Simulation summary

- ZnS (space group P3m1), (10-10) in-plane biaxial strain of +2%: Stillinger-Weber (force field) elastic strain energy 4.445 meV/atom, average in-plane stress (σ_xx + σ_yy)/2 (tensile > 0) 1.798 GPa
- NbP2 (space group C2/m), +3.6% strain along [010], no Poisson relaxation: HSE elastic strain energy 18.01 meV/atom, uniaxial stress (tension positive) 9.648 GPa
- SrHSCl (space group P63mc): r2SCAN+rVV10 volume 25.3 A^3/atom
- Sr2AsI (space group R-3m), ε_[1-100] = +3%, uniaxial: r²SCAN theoretical band-gap energy 1.81 eV